Calculated properties

We ran DFT-PBEsol on the band of the Ge-H stretch of GeH bonded to three Si (one mode per cell) at the reacting site after the step Si-H* + MoO2Cl2 → Si-MoO2Cl* + HCl on Si0.5Ge0.5(100)-(2×1) at 1 ML H coverage (one H on each dimer atom) (cell area 1.2 nm²) (remark: one random arrangement of the alloy; the product may have lower forms) and found that its average bond length for the stretching mode is 1.543 Å. When the band of the antisymmetric Si-H stretch of SiH2 bonded to I and O (one mode per cell) at the reacting site after the step O-H* + SiH2I2 → O-SiH2I* + HI on α-cristobalite SiO2(101) with 4.9 single silanols per nm² (1.6 nm² cell) is calculated with rev-vdW-DF2 (remark: the product may have lower forms), the average bond length for the stretching mode is 1.483 Å. When the band of the N-C stretch of CH2 bonded to C and N (mixed with the N-C stretch of CH3 bonded to N; skeletal bend at Hf bonded to Ge and three N; one mode per cell) at the reacting site after the step Ge-H* + Hf(NEtMe)4 → Ge-Hf(NEtMe)3* + HNEtMe on Ge(100)-(2×1), with one H on each dimer atom (1.3 nm² cell) is calculated with DFT-PBEsol (remark: the product may have lower forms), the average bond length for the stretching mode is 1.450 Å. When the band of the antisymmetric Si-Cl stretch of Cl bonded to Si (mixed with the skeletal bend at Si bonded to three Cl and O; 2 modes per cell) at the reacting site after the step O-H* + SiCl4 → O-SiCl3* + HCl on surface-hydroxylated α-Al2O3(0001) with bridge-bonded OH at an areal density of 15.3 nm⁻² (cell area 1.4 nm²) is calculated with rev-vdW-DF2 (remark: the product may have lower forms), the average bond length for the stretching mode is 2.079 Å. We ran DFT-PBEsol on the band of the Al-N stretch of NH2 bonded to Al and Hf (one mode per cell) at the reacting site after the step N-H* + Hf(NEtMe)4 → N-Hf(NEtMe)3* + HNEtMe on AlN(10-10) with all Al on-top sites singly occupied by NH2 and all N on-top sites by H (cell area 0.9 nm²) (remark: the product may have lower forms) and found that its average bond length for the stretching mode is 1.886 Å. We ran rev-vdW-DF2 on the band of the antisymmetric N-H stretch of NH2 bonded to Si (the lower in wavenumber of 2 such; 2 modes per cell) on amorphous Si3N4 with 4.3 NH2 and 4.3 NH per nm² (1.2 nm² cell) (remark: one small patch, and a learned potential made the glass) and found that its average bond length for the stretching mode is 1.024 Å. We ran DFT-PBEsol on the band of the Si-B stretch of BH2 bonded to two Si (mixed with the wag of BH2 bonded to two Si; motion of the slab's own bonds; the higher in wavenumber of 2 such; one mode per cell) at the reacting site after the step BH3(g) + H* → BH2* + H2(g) (at a surface Si atom) on (2×1) phase of H-covered Si(001) (cell area 2.4 nm²) (remark: the product may have lower forms) and found that its average bond length for the stretching mode is 1.927 Å. When the band of the symmetric W-O stretch of O bonded to three W (8 modes per cell) on W(110), with half a layer of O in threefold hollows (2×1) (cell area 1.1 nm²) is calculated with r2SCAN+rVV10, the average bond length for the stretching mode is 2.055 Å and the bond-parallel Cartesian force constant k_∥ between the two bonded atoms is 8.2 eV/Å².